Q: What does ωB97X-D3(BJ) give for the reactant complex of the gas-phase silylation YCl3 + SiHCl3 → Y(SiCl3)Cl2 + HCl (singlet)?
A: The Y–Cl distance (bond broken in the reaction) is 2.46 angstrom, the Mayer bond index of the Y-Cl bond that the reaction cleaves is 0.94, the H–Si distance (bond broken in the reaction) is 1.46 angstrom, the Mayer bond index of the H-Si bond that the reaction cleaves is 0.95, the Y-Si bond distance (bond that forms during the reaction) is 3.53 angstrom and the Mayer bond order of the new Y–Si bond made by the reaction is 0.00.

Q: What does ωB97X-D3(BJ) give for the vapor-phase conversion of YCl3 and SiCl3 into YCl2 and SiCl4 by an abstraction mechanism?
A: The r(Y–Cl) of the reacting bond in the first reactant is 2.43 angstrom, the first-reactant Mayer bond order for the Y–Cl bond that undergoes reaction is 1.02 and the Hirshfeld stockholder charge of the first reactant's yttrium atom is 0.87 e.